Q: What does r²SCAN give for the (001) face of TiTa₂Nb₆ (C2/m, no. 12) (t_film = 20.1 Å)?
A: The nearest-neighbor distance averaged over all atoms is 2.756 Å, the film thickness (nucleus to nucleus) is 19.00 Å and the minimum nearest-neighbour distance is 2.584 Å.

Task: estimate the PBEsol result for Ba₃Ni₂O₆ (I4/mmm, no. 139).
Answer: C13 67.32 GPa, C33 171.9 GPa, C44 43.76 GPa, highest spin moment of any atom 0.581 μ_B, ν_VRH 0.301 and polycrystalline P-wave velocity 5.197 km s⁻¹

Task: estimate the DD-r²SCANH result for the point defect Te_Si in beta-cristobalite silica (I4̄2d, no. 122) (substitution level 1/8).
Answer: theoretical largest energy gap near the Fermi level 8.235 eV and theoretical HOMO-LUMO energy gap ΔEHL 8.235 eV
Experimentally, undoped SiO2 (quartz, P3121) has a band gap of 9.0 eV (approximate).

Q: What does HSE06 give for Ba3Se2Po (P-3m1)?
A: The theoretical minimum vertical band gap is 2.502 eV and the hole conductivity effective mass (directional harmonic mean) is 0.520 m_0.

Task: estimate the optB88-vdW result for the point defect Va_Mg× in Mg₂Ga₃AlO₈ (C2/m, no. 12) (28-atom supercell).
Answer: total magnetization of the cell 2 μ_B and highest spin moment of any atom 0.327 μ_B

Q: What does r²SCAN give for the point defect Zr_In× in ScZr₉In₂ (P4/mmm, no. 123) (24-atom supercell)?
A: The mean density of states in a window of roughly ±0.4 eV centred on EF is 1.167 states/eV per atom.

Task: estimate the r²SCAN+SOC result for the point defect Cd_Al in ScPtGaAl (Cmc2₁, no. 36) (substitution level 1/8) (remark: doubtful: it includes the strain energy of another functional's geometry).
Answer: substitution energy E_sub 1.2 eV

Task: estimate the LDA result for the (11-20) surface of CaYSeS (R3m) (9.9 Å film).
Answer: mean density of states in a window of roughly ±0.2 eV centred on EF 0.531 states/eV per atom